the Σ43 (335)[1-10] symmetric tilt grain boundary in fluorite CoSi2 was studied in RPBE (remark: not checked against measurements; may include another fault beside the boundary; a lower structure may exist; may depend on the cell's size), where its work of separation equals 2.28 J/m².
Within PBEsol, NaCl-type AlN with 8.33% B and 8.33% Lu substitution on the cation sublattice (stress-free, one quasi-random Al40B4Lu4N48 cell) (remark: the same calculation in r2SCAN+rVV10 missed its lab check) is found to have an energy relative to the wurtzite phase of 246.4 meV per formula unit.
The reaction O-H* + Ru(EtCp)2 → O-Ru(EtCp)* + EtCpH (Ru(EtCp)2 = bis(ethylcyclopentadienyl)ruthenium) at a full inhibitor layer of 1,3-dimethylimidazol-2-ylidene (bound by IMe + H* → C5H9N2*; 0.7 per nm²) on methylated a-SiO2 (SiOCH model) with 2.8 Si-CH3 and 1.4 OH per nm² (1.45 nm² cell) was studied in r2SCAN+rVV10 (remark: not checked against measurements; one patch of a glass that a learned potential made; the slab may have a lower form), where its transition-state energy (relative to the separated reactants) equals 1.39 eV, its activation barrier (from the adsorbed state) equals 2.29 eV, its shift of the transition-state energy by the inhibitor (inhibited less uninhibited surface, each at its best site) equals 0.20 eV, its reaction energy (from the separated reactants to the adsorbed products) equals 0.47 eV and its reaction energy (from the separated reactants to the separated products) equals 2.13 eV.
the aqueous conversion of [VOF2(H2O)3]⁺ (distorted octahedral, singlet) to [VOF2(H2O)2]⁺ (square pyramidal, singlet) (balanced by liquid water) was studied in ωB97M-V/SMD//B3LYP-D4 with no outer waters (remark: not checked against measurements), where its standard Gibbs energy change at 25 °C equals 11.0 kJ/mol.
Within r2SCAN ΔSCF on HSE06 geometries, an O atom (bonded to 1 Si at 1.64 Å and 2 In at 2.15 to 2.23 Å; 3.2 Å from the defect's centre; 0.1 Å into the amorphous InGaZnO4 from the interface) at an O vacancy with added N (charge +3; spin moment 2 μB; 0.2 Å into the amorphous InGaZnO4 from the interface) in a stack of amorphous SiO2 on amorphous InGaZnO4 (remark: atoms' shifts narrowly missed their lab check; one small model of the interface; the mean of any spin-split line; includes a wider rearrangement of the stack; atoms move off their sites) is found to have a core-level O 1s binding-energy shift (relative to the same atom without the defect) of 1.49 eV.
the gas-phase ion-pair formation e⁻ + GeCl3(acac) → GeCl3⁻ + acac⁺ (rearranged) + e⁻ (acac: acetylacetonato) was studied in r2SCAN-D4//ωB97X-D3(BJ) (remark: not checked against measurements), where its thermochemical threshold energy at 0 K equals 7.56 eV.
the gas-phase ion-pair formation e⁻ + 2-C5F8 → CF3CCCF2⁻ + CF3⁺ + e⁻ (parent molecule: octafluoro-2-pentyne) was studied in r2SCAN-D4//ωB97X-D3(BJ) (remark: not checked against measurements), where its thermochemical threshold energy at 0 K equals 10.18 eV.
Within transition-state theory on r2SCAN-D4//PBE0-D3(BJ), the gas-phase reaction InEt2(hmds) + NH3 → InEt(NH2)(hmds) + C2H6 (hmds: bis(trimethylsilyl)amido) (remark: not checked against measurements; the barrier from the reactants' complex may be much higher) is found to have a log10 of the rate per molecule in s⁻¹ under 100 Pa of the co-reactant (200 °C) of -5.9, a log10 of the rate per molecule in s⁻¹ under 100 Pa of the co-reactant (300 °C) of -4.5 and a log10 of the rate per molecule in s⁻¹ under 100 Pa of the co-reactant (400 °C) of -3.5.
the gas-phase EI fragmentation SbOCl2 + e⁻ → [SbOCl]⁺ + Cl + 2e⁻ was studied in PBE0-D3(BJ)//ωB97X-D3(BJ) (remark: not checked against measurements), where its thermochemical threshold energy at 0 K equals 11.74 eV.
Mg2Ni3Si (R-3m) was studied in r2SCAN + Boltzmann transport (remark: this method missed its lab check), where its electron mean free path at 295 K, as ρλ over the phonon-limited resistivity (along a) equals 11.7 nm, its electron mean free path at 295 K, as ρλ over the phonon-limited resistivity (along c) equals 13.3 nm, its current-weighted electron mean free path at 295 K (along a) equals 14.2 nm and its current-weighted electron mean free path at 295 K (along c) equals 14.6 nm.
Within HSE06, Ru on Ti's site in rutile TiO2 (P42/mnm) is found to have a distance from the Ru atom to its nearest neighbour, O (charge -2) of 2.05 Å and a displacement of the Ru atom from the lattice site (charge -2) of 0.00 Å.
Bis(acetylacetonato)dioxomolybdenum adsorbed on bare Mo(110) surface (1.54 nm² cell) was studied in transition-state theory on r2SCAN+rVV10 (remark: the adsorbed molecule has a nearly broken bond), where its Arrhenius activation energy of molecular desorption (250 °C) equals 6.33 eV, its log10 of the prefactor of molecular desorption in s⁻¹ (250 °C) equals 22.5, its log10 of the rate constant of molecular desorption in s⁻¹ (150 °C) equals -52.9, its log10 of the rate constant of molecular desorption in s⁻¹ (250 °C) equals -38.5, its log10 of the rate constant of molecular desorption in s⁻¹ (350 °C) equals -28.7 and its log10 of the rate constant of molecular desorption in s⁻¹ (450 °C) equals -21.7.
HNEt2 adsorbed on bare Si(100), with buckled dimers (p(2×2)) (coverage 0.85 per nm², intact) was studied in rev-vdW-DF2//r2SCAN+rVV10 (remark: the same calculation in r2SCAN+rVV10 missed its lab check), where its adsorption energy (negative if bound) equals -1.83 eV.
substitutional Mn at a site 1.8 Å below the Ir(100) surface was studied in rev-vdW-DF2 (remark: this method missed its lab check on pure metals; the real surface reconstructs, unlike this one), where its substitution energy (Mn taken from a free Mn atom, Ir returned to solid Ir) equals -4.62 eV and its segregation energy (from the like site 3.8 Å deep, negative if this site is favored) equals -0.24 eV.
a 6-atom Ta cluster on monolayer MoS2 (lowest form found, unreacted with the surface) was studied in r2SCAN+rVV10 (remark: this method missed its lab check; rests on an intact structure that is metastable against reacting with the surface), where its binding energy per atom against isolated adatoms (positive if bound) equals 2.68 eV, its energy to detach one atom as an isolated adatom equals 3.99 eV, its energy per atom relative to the bulk metal equals 2.54 eV, its binding energy per atom against free atoms (positive if bound) equals 5.76 eV and its energy to split into adsorbed clusters of 3 and 3 atoms equals 3.86 eV.
Within rev-vdW-DF2, the reaction Sc(Me-amd)Cp2(g) + 5/2 [AlCl3]2(g) + 7 H2(g) → Al3Sc(s) + Al(Me-amd)Cl2(g) + AlCp(g) + CpH(g) + 13 HCl(g) (Me-amd: N,N'-dimethylacetamidinate) (remark: this method missed its lab check, putting depositions too far uphill) is found to have an electronic reaction energy of 17.48 eV, a reaction free energy with each gas at 1 bar (200 °C) of 13.33 eV, a reaction free energy with each gas at 1 bar (300 °C) of 12.48 eV and a reaction free energy with each gas at 1 bar (400 °C) of 11.64 eV.